Compound	Symmetry	System	Theory	Result	experiment
rhombohedral NaBe$_4$P$_3$	R$\bar{3}$m, No. 166	-	r2SCAN+rVV10	E$_f$ -0.42 eV atom⁻¹	-
ScAl3(BO3)4	R32	temperature: 300	DFT-r2SCAN	c-axis κ$_{lat}$ at 300 K from first-principles Boltzmann transport (r²SCAN) 11.52 W/(m K)	-
orthorhombic CsAgO$_2$	Cmcm, No. 63	-	G0W0 from r2SCAN (with r2SCAN's spin-orbit coupling added)	computed E$_g$^dir (G0W0+SOC) 3.60 eV; computed offset of the smallest direct gap above the band gap in G0W0 with SOC 0.22 eV	-
tetragonal RbN$_3$	P4/mmm, No. 123	-	r2SCAN+rVV10	computed lowest direct bandgap 4.22 eV	-
trigonal La$_2$TeI$_2$	P$\bar{3}$m1, No. 164	-	r2SCAN+D4	E$_f$ -1.75 eV atom⁻¹	-
orthorhombic RbSeO$_2$F	Ama2, No. 40	no spin	DFT-r2SCAN	E$_f$ -1.65 eV atom⁻¹	-
GaAsO4	C2221	-	DFT-HSE06	E$_f$ -1.58 eV atom⁻¹	GaAsO4 (P3121): formation enthalpy = -240.6 kcal/mol (298 K)
orthorhombic Cs$_3$PO$_2$S$_2$	Pnma, No. 62	-	DFT-r2SCAN	computed lowest direct bandgap 3.81 eV	-
orthorhombic Li$_2$PtH$_3$	Immm, No. 71	-	DFT-r2SCAN	line resistivity at 8 nm linewidth and 300 K (square cross-section, r2SCAN) 7.6 μΩ cm	-
orthorhombic Tl$_2$MoO$_4$	Fddd, No. 70	-	r2SCAN, averaged at 300 K	avg. m$_h$* 1.23 m₀	-
rhombohedral Ca$_2$ScTaO$_6$	R3, No. 146	-	DFT-r2SCAN	density ρ 5.36 g/cm3; atomisation energy per atom 6.80 eV atom⁻¹	-
SrCo2Ga3Al6	P6/mmm	-	DFT-r2SCAN	E$_f$ -0.36 eV atom⁻¹	-
monoclinic CaBO$_2$(OH)	P2$_1$, No. 4	-	DFT-r2SCAN	E$_f$ -2.57 eV atom⁻¹	-
tetragonal HgZn$_3$S$_4$	I$\bar{4}$2m, No. 121	-	DFT-r2SCAN	static dielectric constant κ 10.7	-
monoclinic CsGaO$_2$	Cm, No. 8	-	DFT-r2SCAN	density ρ 4.50 g/cm3; atomisation energy per atom 4.28 eV atom⁻¹	-
tetragonal CrSBr	P4$_2$/mmc, No. 131	-	r2SCAN+rVV10	maximum eigenvalue of the hole effective-mass tensor 2.58 m₀; VB1–VB2 splitting at the VBM 0.33 eV; minimum energy separation to the next conduction band for states near the CBM 0.17 eV; smallest energy separation to the next band among states near the valence band maximum 0.21 eV	-